Computed values

At the mBEEF level, AuK2I2Br3 [P1] (remark: doubtful: it includes the strain energy of another functional's geometry) shows an alloy formation enthalpy from the C2/m parent compounds K2AuI5 and K2AuBr5 of 4.245 meV per atom.